Simulation summary

Task: estimate the r²SCAN+rVV10 result for few-layer MoSe₂ (N = 4, stacking order AbA BcB AbA BcB) (sites labeled bottom to top, uppercase for anions, carriers induced equally by top and bottom gates, Fermi-Dirac occupations at 300 K, frozen geometry) (remark: not checked against measurements).
Answer: proportion of carriers residing in layer 1 from the bottom for a total sheet hole density of 3×10¹³ cm⁻² 0.18, proportion of carriers residing in layer 2 from the bottom for a total sheet hole density of 3×10¹³ cm⁻² 0.33, proportion of carriers residing in layer 3 from the bottom for a total sheet hole density of 3×10¹³ cm⁻² 0.29, proportion of carriers residing in layer 4 from the bottom for a total sheet hole density of 3×10¹³ cm⁻² 0.20, proportion of carriers residing in layer 1 from the bottom for a total sheet hole density of 1×10¹³ cm⁻² 0.12 and proportion of carriers residing in layer 2 from the bottom for a total sheet hole density of 1×10¹³ cm⁻² 0.40